We ran HSE06+D3(BJ) on ordered Si₀.₅Ge₀.₅S₂ in I4₁/a, No. 88 and found that its mean electron effective mass is 0.40 electron masses.